YB4 (space group P4/mbm) by r²SCAN → absolute ratio of negative- to positive-Grüneisen mode contributions to thermal expansion at 300 K, calculated with r²SCAN 0.00 %, r2SCAN full-QHA average linear CTE at 300 K 5.6 10⁻⁶/K, thermal pressure slope ΔP_th/ΔT from 300 to 1000 K (r2SCAN) 4.03 MPa/K; vs measured: linear thermal expansion coefficient 7.68 10⁻⁶/K (293 to 1273 K)
Ni16Co13 (space group I-43m) by r²SCAN → absolute ratio of negative- to positive-Grüneisen mode contributions to thermal expansion at 300 K, calculated with r²SCAN 0.00 %, r2SCAN full-QHA average linear CTE at 300 K 12.1 10⁻⁶/K, thermal mismatch stress per kelvin on silicon (r2SCAN thermal expansion) 2.44 MPa/K
rhombohedral GeSe (space group R3m) by r2SCAN+rVV10 → absolute ratio of negative- to positive-Grüneisen mode contributions to thermal expansion at 300 K, calculated with r²SCAN 18 %
V2SrO5 (space group Pmmn) by r²SCAN → absolute ratio of negative- to positive-Grüneisen mode contributions to thermal expansion at 300 K, calculated with r²SCAN 0.00 %, r2SCAN full-QHA average linear CTE at 300 K 9.7 10⁻⁶/K, adiabatic temperature rise per unit pressure at 300 K from r2SCAN 3.75 K/GPa
FeN (space group F-43m) by r²SCAN → absolute ratio of negative- to positive-Grüneisen mode contributions to thermal expansion at 300 K, calculated with r²SCAN 62 %, r2SCAN full-QHA average linear CTE at 300 K 1.4 10⁻⁶/K, tensile modulus × squared mean CLTE (300 K, r2SCAN) 0.297 J/(m³ K²)
Hf3LaN4 (space group P6_3/mmc) by r²SCAN → absolute ratio of negative- to positive-Grüneisen mode contributions to thermal expansion at 300 K, calculated with r²SCAN 0.00 %, r2SCAN full-QHA average linear CTE at 300 K 7.2 10⁻⁶/K
Pt5Fe (space group Cmmm) by r²SCAN → absolute ratio of negative- to positive-Grüneisen mode contributions to thermal expansion at 300 K, calculated with r²SCAN 0.00 %, r2SCAN full-QHA average linear CTE at 300 K 10.2 10⁻⁶/K, tensile modulus × squared mean CLTE (300 K, r2SCAN) 21.9 J/(m³ K²)
Magnéli phase V5O9 (space group P-1) by r²SCAN → absolute ratio of negative- to positive-Grüneisen mode contributions to thermal expansion at 300 K, calculated with r²SCAN 0.00 %, r2SCAN full-QHA average linear CTE at 300 K 7.0 10⁻⁶/K, thermoelastic relaxation strength Δ_TE (r²SCAN, T = 300 K) 8.00 parts per thousand
Ga2Mo3TaC2 (space group P3m1) by r²SCAN → absolute ratio of negative- to positive-Grüneisen mode contributions to thermal expansion at 300 K, calculated with r²SCAN 0.00 %, r2SCAN full-QHA average linear CTE at 300 K 8.0 10⁻⁶/K
CdTi3N2 (space group P63/mmc) by r²SCAN → absolute ratio of negative- to positive-Grüneisen mode contributions to thermal expansion at 300 K, calculated with r²SCAN 0.00 %, r2SCAN full-QHA average linear CTE at 300 K 8.1 10⁻⁶/K
ZnAg3F6 (space group P2_1/c) by r²SCAN → absolute ratio of negative- to positive-Grüneisen mode contributions to thermal expansion at 300 K, calculated with r²SCAN 16 %, r2SCAN full-QHA average linear CTE at 300 K 15.6 10⁻⁶/K, thermoelastic relaxation strength Δ_TE (r²SCAN, T = 300 K) 12.84 parts per thousand
W3La2O12 (space group C2/c) by r²SCAN → absolute ratio of negative- to positive-Grüneisen mode contributions to thermal expansion at 300 K, calculated with r²SCAN 12 %, r2SCAN full-QHA average linear CTE at 300 K 6.5 10⁻⁶/K, maximum directional CTE α_max (r2SCAN, 300 K) 9.4 10⁻⁶/K, lowest principal thermal expansivity at 300 K from r²SCAN 0.9 10⁻⁶/K, r2SCAN linear CTE along the least expanding axis at 300 K 0.9 10⁻⁶/K
Cr2Hf2C3 (space group C2/m) by r²SCAN → absolute ratio of negative- to positive-Grüneisen mode contributions to thermal expansion at 300 K, calculated with r²SCAN 0.00 %, r2SCAN full-QHA average linear CTE at 300 K 6.1 10⁻⁶/K
Cu17Sc2 (space group R-3m) by r²SCAN → absolute ratio of negative- to positive-Grüneisen mode contributions to thermal expansion at 300 K, calculated with r²SCAN 0.00 %, r2SCAN full-QHA average linear CTE at 300 K 15.9 10⁻⁶/K
TlZr4C2 (space group Cmcm) by r²SCAN → absolute ratio of negative- to positive-Grüneisen mode contributions to thermal expansion at 300 K, calculated with r²SCAN 0.00 %, r2SCAN full-QHA average linear CTE at 300 K 7.3 10⁻⁶/K
Pd6MnNb (space group P4/mmm) by r²SCAN → absolute ratio of negative- to positive-Grüneisen mode contributions to thermal expansion at 300 K, calculated with r²SCAN 0.00 %, r2SCAN full-QHA average linear CTE at 300 K 12.2 10⁻⁶/K